DFT results

Compound	Symmetry	Case	Theory	Remark	Result
delafossite PdCoO2	R-3m	Cu substituting for Pd, 1 in 7	r²SCAN+rVV10	doubtful: the average over energy may be far from the value at the Fermi level itself, and can even change the other way	DOS within ~0.4 eV of EF 0.185 states/eV per atom
NbW5Mo2	I4/mmm	-	DFT (r2SCAN)	-	DOS within ~0.4 eV of EF 0.419 states/eV per atom
Mo₃NbS₄Se₄	Pmm2	-	HLE17	-	DOS within ~0.4 eV of EF 0.364 states/eV per atom
Hf3Si2	P4/mbm	Ni substituting for Hf (4-fold site), 1 in 18	DFT (r2SCAN)	-	DOS within ~0.4 eV of EF 0.609 states/eV per atom
Hf2BTe	R-3m	-	optB88-vdW	-	DOS within ~0.4 eV of EF 0.393 states/eV per atom
GaLa₂Ni₂	Cmmm	Ni_Ga⁰, supercell size: 30 atoms	DFT (PBEsol)	-	DOS within ~0.4 eV of EF 0.789 states/eV per atom
CaMg2Rh	Pnma	Mn substituting for Mg, 1 in 16	DFT (PBEsol)	-	DOS within ~0.4 eV of EF 0.501 states/eV per atom; spin polarisation of the electronic states near the Fermi level -4.13 %; M_tot per cell 4.015 Bohr magnetons; largest single-site spin moment (m_max) 3.773 Bohr magnetons
BeNi2Si	P4/mmm	neutral Be vacancy, 32-atom cell	r²SCAN+rVV10	-	DOS within ~0.4 eV of EF 0.450 states/eV per atom